Computed values

PET-OMat-S (machine-learned potential) run on LaYCuO4 [I4mm], neutral La vacancy (V(La)), 35-atom cell, from the pure elements finished: formation energy = 12.10 eV
HSE06@PBE run on rutile HfO2 [P42/mnm], (100) surface, 9.7 Å film finished: electron affinity = 3.01 eV; vs measured: HfO2 (phase not stated): electron affinity = 2.7 eV
PBE run on calcium metasilicate [R-3c] finished: maximum phonon frequency at Γ (simulation cell) = 1053 cm⁻¹
PBEsol run on NaMgAs [P4/nmm], (001)-oriented surface, 14.2 Å film finished: surface formation energy = 0.29 J m⁻²
PBE run on gallium phosphide [R-3m], (0001)-oriented surface, 6.4 Å film finished: electron affinity = 3.23 eV; vs measured: GaP (F-43m): electron affinity = 4 eV (300 K)
optB88-vdW run on ε-tantalum nitride [P-62m], (10-10)-oriented surface, 6.0 Å film finished: WF = 3.51 eV; vs measured: TaN (phase not stated): work function = 4.3 eV (film, approximate, gate metal)
PBEsol run on ordered Na0.5Li0.5AlSi2O6 [C2] finished: V/N = 10.0 Å^3/atom
PET-OMAD-S+D3(BJ) (machine-learned potential) run on potassium tetrachloroaurate [I4/mcm], (100)-oriented surface, 7.1 Å film finished: surface formation energy = 0.23 J m⁻²
HSE06 run on Cd5HgS5Se [P31m], As substituting for S (next to 4 Cd), 6.67% As finished: cell spin magnetic moment = 1 μ_B, maximum site-projected spin moment = 0.264 μ_B
PET-MAD-S 1.6 (machine-learned potential) run on Ta2CN [Imm2] finished: formation energy per atom = -0.90 eV/atom
PBEsol run on WGeSi [C2/m], Si-site Al (Al(Si)), 1 in 12 finished: average DOS within approximately ±0.4 eV of the Fermi level = 0.202 states/eV per atom
PBEsol run on MgZnSnO4 [Imma] finished: V/N = 11.4 Å^3/atom
r2SCAN+D3(BJ)-ATM run on brucite-type H2ZnO2, 2D form, 2 layers finished: cleaving energy = 0.57 J m⁻²
PBE+D3(BJ) run on Hf3Se5Te [R3], sheet, 2 layers finished: cleaving energy = 0.44 J m⁻²
PBEsol run on Hf4Ni4Pb3Si [P-43m] finished: V/N = 18.2 Å^3/atom
HSEsol run on InAlO3 [R-3c] finished: theoretical bandgap = 3.48 eV
HSEsol run on chalcopyrite copper gallium diselenide [I-42d], (110)-oriented surface, 10.1 Å film finished: electron affinity = 4.11 eV; vs measured: CuGaSe2 (I-42d): electron affinity = 4 eV
PBEsol run on ordered Mg0.125Cd0.125Zn0.75O [Cm] finished: formation energy per atom = -1.57 eV/atom
PBEsol0 run on ordered Ge1.5Si1.5N4 [Imm2], Si-site Al (Al(Si)) (6-fold site), 1 in 6 (remark: doubtful) finished: cell spin magnetic moment = 0.500 μ_B, maximum site-projected spin moment = 0.082 μ_B
PBEsol run on zinc silicate [Pbam] (remark: without LO-TO splitting) finished: top zone-centre optical mode = 793 cm⁻¹
r2SCAN run on Zr2Rh [I4/mcm], Au substituting for Rh, 1 in 8 finished: average DOS within approximately ±0.4 eV of the Fermi level = 1.180 states/eV per atom
revPBE run on ordered CsBr0.25Cl0.75 [Im-3m] (remark: doubtful: it includes the strain energy of another functional's geometry) finished: mixing energy relative to CsCl and CsBr in the Pm-3m structure = 5.728 meV per atom
LDA run on YMoSe3 [P3m1], 2D form, 2 layers (remark: doubtful) finished: WF = 4.65 eV
MACE-MPA-0 (machine-learned potential) run on Cr [Im-3m], (110) surface, 6.0 Å film finished: surface formation energy = 3.11 J m⁻²; vs measured: Cr (Im-3m): mean surface energy = 2.3 J/m² (solid-vapor, at the melting point)
MACE-MPA-0 (machine-learned potential) run on Hg3Zn5Se8 [Pm] finished: formation energy per atom = -0.51 eV/atom
PBEsol run on TiVSi4 [F222], (110)-oriented surface, 6.1 Å film finished: WF = 4.26 eV
HSE06@PBE run on WSSe [R3m], sheet, 3 layers (remark: doubtful) finished: valence band maximum below the vacuum level = 3.96 eV
HSE06@PBE run on alpha-cristobalite silica, (001)-oriented surface, 5.3 Å film finished: electron affinity = 3.93 eV; vs measured: SiO2 (phase not stated): electron affinity = 0.9 eV
LDA run on ordered Zr0.5Ti0.5N [R-3m] finished: average DOS within approximately ±0.2 eV of the Fermi level = 0.377 states/eV per atom
PBE+D3(BJ) run on lanthanum copper oxysulfide [P4/nmm], (100)-oriented surface, 4.0 Å film (remark: doubtful: it includes the strain energy of another functional's geometry) finished: surface formation energy = 1.03 J m⁻²
PBE run on LaGe2TaO8 [I-4m2] finished: compression modulus = 161 GPa
PBE run on SnP [P-3m1], (11-20) surface, 4.2 Å film finished: valence band maximum below the vacuum level = 4.45 eV